MgSn4S2Te3 (I4/mmm) was studied in PET-OMat-S (machine-learned potential), where its minimum optical phonon frequency ω_min at the Γ point (imaginary modes negative) equals -85.71 cm-1.
Within rVV10, C10H8N2O2Te (P-1) is found to have a minimum optical phonon frequency ω_min at the Γ point (imaginary modes negative) of 39.55 cm-1.
Within DFT (PBEsol), double perovskite Ba2CdWO6 (under 6 GPa) is found to have a minimum optical phonon frequency ω_min at the Γ point (imaginary modes negative) of -118.4 cm-1, an average electronic part of the relative permittivity of 4.871, a directionally averaged long-wavelength refractive index of 2.207 and a Δn (ne − no) of 0.000.
Heusler MnNi2Sb (Fm-3m) was studied in DFT (PBEsol), where its minimum optical phonon frequency ω_min at the Γ point (imaginary modes negative) equals 131.9 cm-1.
Within Stillinger-Weber (force field), CdHg3Zn3Se7 (R3m, No. 160) is found to have a minimum optical phonon frequency ω_min at the Γ point (imaginary modes negative) of 20.73 cm-1.
Within MACE-MPA-0 (machine-learned potential), CdZn7 (Fm-3m) is found to have a minimum optical phonon frequency ω_min at the Γ point (imaginary modes negative) of 47.09 cm-1.
Within MACE-MPA-0 (machine-learned potential), dimagnesium iron hexahydride (Fm-3m, No. 225) (applied [110]–[001] shear of +4.5%) is found to have a minimum optical phonon frequency ω_min at the Γ point (imaginary modes negative) of 168.9 cm-1.
NaTaF6 (P42/mcm) was studied in HSE06 hybrid DFT, where its minimum optical phonon frequency ω_min at the Γ point (imaginary modes negative) equals 30.26 cm-1.